First-principles data

Calculations on Sn (Pm-3m) with DFT-r2SCAN yield an interband contribution to ε_2 at 0.5 eV of 29, an interband contribution to ε_2 at 0.75 eV of 41, an interband contribution to ε_2 at 1 eV of 104, an interband contribution to ε_2 at 1.25 eV of 33, an interband contribution to ε_2 at 1.5 eV of 16 and an interband contribution to ε_2 at 2 eV of 6.3. With DFT-r2SCAN, we obtain for Al3PtZr2 (R-3m) an interband contribution to ε_2 at 0.5 eV of 92, an interband contribution to ε_2 at 0.75 eV of 52, an interband contribution to ε_2 at 1 eV of 36, an interband contribution to ε_2 at 1.25 eV of 28, an interband contribution to ε_2 at 1.5 eV of 28 and an interband contribution to ε_2 at 2 eV of 19. With DFT-r2SCAN, we obtain for Mg2Ir5ZnB2 (P4/mbm) an interband contribution to ε_2 at 3 eV of 11 and an interband contribution to ε_2 at 5 eV of 9.6. Calculations on ordered Mg0.5Zn0.5Pd7 (P4/mmm) with DFT-r2SCAN yield an interband contribution to ε_2 at 0.5 eV of 90, an interband contribution to ε_2 at 0.75 eV of 73, an interband contribution to ε_2 at 1 eV of 56, an interband contribution to ε_2 at 1.25 eV of 36, an interband contribution to ε_2 at 1.5 eV of 27 and an interband contribution to ε_2 at 2 eV of 18.